a Si dangling bond (backed by two O and one Si) near the interface of SiO2 on Si(001) (model 2), 0.9 Å into the amorphous SiO2 from interface 1, total charge 0, reaction: Si• + HF → Si-F + H
functional: HSE06 hybrid DFT
remark: one path at one site in one model; a route with other bond changes is lower; the released atom ends up bonded, not free; an end point may not be fully relaxed; more than one step, with one saddle converged; not checked against measurements
energy of the transition state relative to the neutral dangling bond alone and HF in the gas: 0.85 eV

Ge-centred dangling bond with O₂Ge back-bonds near the interface of GeO₂ on Ge(001), model #2, 1.1 Å into the amorphous GeO2 from interface 1, total charge 0, reaction: Ge• + HF → Ge-F + H
functional: r²SCAN+rVV10
remark: one path at one site in one model; a route with other bond changes is lower; an end point may not be fully relaxed; more than one step, with one saddle converged; not checked against measurements
energy of the transition state relative to the neutral dangling bond alone and HF in the gas: 1.24 eV

Si₂N₂O on Si(001), Si dangling bond (backed by three Si, a centre of the Pb family) near the interface, 0.8 Å into the Si from interface 1, total charge 0, reaction: Si• + HF → Si-F + H
functional: r²SCAN+rVV10
remark: one path at one site in one model; the released atom ends up bonded, not free; an end point may not be fully relaxed; not checked against measurements
energy of the transition state relative to the neutral dangling bond alone and HF in the gas: 0.88 eV
energy of the final state relative to the neutral dangling bond alone and HF in the gas: -0.92 eV
reaction energy from separated reactants to separated products: 0.39 eV

silicon dangling bond with two Si neighbors and one O neighbor, near the interface between Si(001) and HfO₂, 0.4 Å into the Si from interface 1, the upper (001) face of Si against HfO2, total charge 0, reaction: Si• + HF → Si-F + H
functional: HISS
remark: one path at one site in one model; the released atom ends up bonded, not free; an end point may not be fully relaxed; more than one step, with one saddle converged; not checked against measurements
energy of the transition state relative to the neutral dangling bond alone and HF in the gas: 0.35 eV